DFT results

| compound | space group | system | experiment | functional | remark | formation energy from the elements [eV per atom] |
|---|---|---|---|---|---|---|
| pyrite-type CoSe2 | - | - | formation enthalpy = -105.5 kJ/mol (298.15 K, selected mean of calorimetric and electrochemical cell values) | PBEsol | - | -0.38 |
| HfZr3Nb intermetallic | P-1 | - | - | r²SCAN-L | doubtful: it includes the strain energy of another functional's geometry | 0.07 |
| Bi4Sc4Te3Se | I4mm | - | - | r²SCAN+SOC | doubtful: it includes the strain energy of another functional's geometry | -0.85 |
| Ba4GaO (barium gallium oxide) | Pmn21 | - | - | HSE06 | doubtful: it includes the strain energy of another functional's geometry | -0.95 |
| Y4Co3NiSn2 intermetallic | Cm | - | - | HSE06 | doubtful: it includes the strain energy of another functional's geometry | -0.54 |
| Ru2Co3Ni2 intermetallic | R3m | - | - | PET-OMat-S (machine-learned potential) | - | 0.15 |
| Mg3La3Au2In intermetallic | P-62m | - | - | r²SCAN+SOC | doubtful: it includes the strain energy of another functional's geometry | -0.63 |
| MnRu3In4Sn4 intermetallic | P4 | - | - | BEEF-vdW | doubtful: it includes the strain energy of another functional's geometry | 0.00 |
| La2Ir2Ni | Immm | - | - | r²SCAN+rVV10 | - | -0.59 |
| Ba4O3 (barium oxide) | P-43m | - | - | PBEsol | - | -2.20 |
| YInSe3 | P3m1 | sheet, 1 layer | - | rVV10 | - | -1.08 |
| Na2MnBr2Cl2 | Pmm2 | - | - | HSE06 | - | -1.70 |
| PbCdZn2Se4 | I-4 | - | - | vdW-DF2 | doubtful: it includes the strain energy of another functional's geometry | -0.57 |
| Ti2Co7 | Fmmm | - | - | PBEsol | - | -0.20 |
| Pd4Au2Cu5 intermetallic | C2/m | - | - | r²SCAN+SOC | - | -0.11 |
| Pd2CaSiP | I4mm | - | - | PET-OMAD-S (machine-learned potential) | - | -0.92 |
| Cu2Co2Al7 intermetallic | C2/m | - | - | r2SCAN | - | -0.27 |
| ScCu2AlGa2 | Cccm | - | - | HSE06 | - | -0.35 |
| V4Ru3Co intermetallic | P4/mmm | - | - | r2SCAN | - | -0.28 |
| Cs2InBiI6 (cesium indium bismuth iodide) | Fm-3m | - | - | PBEsol | - | -1.10 |
| Hf2SSe3 | Pmn21 | freestanding sheet, 1 layer | - | optB88-vdW | doubtful: it includes the strain energy of another functional's geometry | -1.45 |
| Hf2NbTe6 (hafnium niobium telluride) | C2/m | - | - | LDA | doubtful: it includes the strain energy of another functional's geometry | -0.63 |
| NbV3O10 (niobium vanadium oxide) | P1 | - | - | AM05 | doubtful: it includes the strain energy of another functional's geometry | -2.51 |
| SrLaIr2Ga2 intermetallic | P-3m1 | - | - | HSE06 | doubtful: it includes the strain energy of another functional's geometry | -0.68 |
| Ta2VW3 intermetallic | P4/mmm | - | - | r²SCAN+SOC | - | -0.06 |
| Zr2CoNiSb2 (zirconium cobalt nickel antimonide) | I-42d | - | - | r²SCAN+rVV10 | - | -0.74 |
| Hg2Cd4Se5Te | Cm | - | - | PBEsol | - | -0.41 |
| Hf2TaS4Te2 | Cm | - | - | MS0 | doubtful: it includes the strain energy of another functional's geometry | -1.03 |
| Au6Ca3Si5Ge | Fmm2 | - | - | LDA | doubtful: it includes the strain energy of another functional's geometry | -0.57 |
| Zn3Mg3S4Se2 | P3m1 | - | - | PBEsol | - | -1.04 |
| Ga6Te4SeS | Cm | - | - | r²SCAN+D3(BJ) | - | -0.50 |
| Ga6N3P2As | C222 | - | - | r2SCAN | - | -0.38 |